Crystal, Symmetry, Case, Functional, Remark, Highest-frequency Γ mode without LO–TO splitting [1/cm]
MgCd5Se4Te2, P31m, -, r2SCAN meta-GGA, without LO-TO splitting, 261
Zr4GaGeC2, P-6m2, -, HSE06 hybrid DFT, without LO-TO splitting, 581
B2 NiMn, Pm-3m, -, MEAM (force field), without LO-TO splitting, 311
MgPtPd2, P4/mmm, +1% biaxial strain in the (001) plane, HSE12s, without LO-TO splitting, 252
Na3HF2, Immm, -, r²SCAN+D3(BJ)-ATM, without LO-TO splitting, 856
ordered Mg0.25Zn0.25Cd0.5Te, Cm, "(010) biaxial strain, ε∥ = +3%, ε⊥ = 0", r2SCAN meta-GGA, without LO-TO splitting, 238
ordered K0.5Rb0.5Te0.5Se0.5, P3m1, -, GGA-PBEsol, without LO-TO splitting, 204
Bi2ScAlO6, R3, +0.75% equibiaxial strain in (0001), r²SCAN+D3(BJ), without LO-TO splitting, 712
Y4AgZn, P4/mmm, -, GGA-PBEsol, without LO-TO splitting, 145
Ta2Co, I4/mcm, "(001) biaxial strain, ε∥ = -3%, ε⊥ = 0", GGA-PBEsol, without LO-TO splitting, 354
Ta2CB, P-6m2, -, DFT-LDA, without LO-TO splitting, 731
BaAs3, C2/m, +0.8% equibiaxial strain in (001), r2SCAN meta-GGA, without LO-TO splitting, 249